Simulation summary

Task: estimate the r2SCAN result for a neutral P vacancy defect (site 3 of 4) in In6P4AsSb (space group C2, #5) (36 atoms per supercell).
Answer: average outward displacement of the defect's nearest neighbors -0.197 Å and maximum host-atom displacement 0.375 Å

Q: What does r2SCAN give for a neutral Cu vacancy in Pt3CuAl2 (space group P4/mmm) (24-atom cell)?
A: The average outward displacement of the defect's nearest neighbors is -0.016 Å and the maximum host-atom displacement is 0.051 Å.